Simulation summary

Mg6Ir2Rh (P-3m1), (0001) surface, 8.4 Å film by DFT (r2SCAN) -> N(E) within ~0.2 eV of E_F 0.394 states/eV per atom
Hf5Zn (Cmmm), (010) surface, 12.9 Å film by DFT (r2SCAN) -> work function φ 3.87 eV
SnCu2Te3 (Cm) by HSE12s -> N(E) within ~0.4 eV of E_F 0.054 states/eV per atom
Zn4PdAg3Ba2 (C222) by DFT (r2SCAN) -> Pd–neighbour distance averaged over the 4 closest atoms 2.584 angstrom
(001)-oriented InBa2Te4 surface (P2_1/m), 9.3 Å thick film by SCAN+rVV10 -> N(E) within ~0.2 eV of E_F 0.071 states/eV per atom
PdScSi (P31m), neutral interstitial scandium (Sc_i), supercell size: 27 atoms, reference: pure elements by r2SCAN+SOC (remark: doubtful: it includes the strain energy of another functional's geometry) -> ΔE_f 3.40 eV
Y3Cu2Ga9 (C2/m), Al substituting for Ga (6-fold site), 1 in 18 by optPBE-vdW (remark: doubtful: the cells may differ in a second way, such as a distortion that only some of them made, so their differences needn't come from the stated change) -> N(E) within ~0.4 eV of E_F 0.333 states/eV per atom
GaInZrSc (P4mm) by PET-MAD-S 1.6 (machine-learned potential) -> VRH shear modulus G 39.93 GPa, Hill-averaged Young's modulus 102.7 GPa, C11 128.1 GPa, C12 49.34 GPa, C13 58.67 GPa, C33 131.3 GPa
MnTaB4 (P6/mmm), neutral boron vacancy (VB), supercell size: 48 atoms, reference: pure elements by hybrid DFT (HSE06) (remark: doubtful: it includes the strain energy of another functional's geometry) -> ΔE_f 0.43 eV
Hg5S2Se2Te (I-4m2), (100) surface, 8.7 Å film by DFT (r2SCAN) -> electron affinity 4.67 eV
TlHgInBrCl5 (P1) by DFT (r2SCAN) -> ρ 4.557 g cm⁻³, mean nearest-neighbour distance 2.622 angstrom, cell parameter a 6.751 angstrom, lattice parameter b 6.825 angstrom, c 6.971 angstrom, Cl–neighbour distance averaged over the 2 closest atoms 2.632 angstrom
(100)-oriented VY2AsO8 surface (I-4m2), 10.6 Å thick film by vdW-DF-cx -> ionization potential (IP) 7.41 eV